{"compound": "Ga1 La3 Zn2", "space_group": "P4/mmm", "system": "lithium at the zinc position, 1/8 substitution", "method": "AM05", "remark": "doubtful: it includes the strain energy of another functional's geometry", "substitution energy [eV]": 0.62}
{"compound": "Al3 Ni2 Pd1(101) surface", "space_group": "P4/mmm", "system": "11.1 Å thick layer", "method": "optB86b-vdW", "remark": "doubtful: it includes the strain energy of another functional's geometry", "surface energy [J/m²]": 2.20}